Computed values

Formula & Symmetry & Case & Functional & Remark & Result & lab value \\
\hline
NbMo3As4 & Pm & neutral Mo vacancy (site 3 of 3), under -1% of biaxial strain in the (001) plane (on the ordered crystal's own axes), 32-atom cell, from the pure elements & r2SCAN+rVV10 & doubtful: it includes the strain energy of another functional's geometry & formation energy E_f 0.95 eV & - \\
rock-salt lithium chloride & #225 & - & rSCAN & - & calculated Eg^dir 7.410 eV & band gap = 9.5 eV (approximate, exciton absorption not clearly separated, optical absorption) \\
Ga3PAsSb & #156 & neutral Sb vacancy, pure-element reservoirs, 24-atom supercell & LDA & doubtful: it includes the strain energy of another functional's geometry & formation energy E_f 2.31 eV & - \\
LaAg2 & #74 & - & PBE & - & DOS within ~0.2 eV of EF 0.830 states/eV per atom & - \\
TiMoSi & Ima2 & - & PBE & - & bulk elastic modulus 188 GPa & - \\
In2Bi & #194 & (11-20) facet, slab thickness = 8.3 Å & PBE & - & vacuum work function 3.72 eV & - \\
TaHfSe4 & P-6m2 & As substituting for Se (next to 3 Hf), 1 in 16 & PBE & - & DOS within ~0.4 eV of EF 0.531 states/eV per atom & - \\
CaF2 & Fm-3m & (111) surface, 9.2 Å film & HSE06@PBE & - & calculated Eg^dir 9.055 eV & bulk CaF2 (fluorite, Fm-3m): smallest direct gap = 11.7 eV (single crystal, Γ15-Γ1 interband transition, above exciton peak, reflection spectra) \\